First-principles data

crystal; space group; functional; mean onsite force constant of the rubidium atoms [N/m]; mean onsite force constant of the hydrogen atoms [N/m]; mean onsite force constant of the phosphorus atoms [N/m]; mean onsite force constant of the oxygen atoms [N/m]
RbH2PO2; Pnma; r2SCAN; 38; 140; 919; 330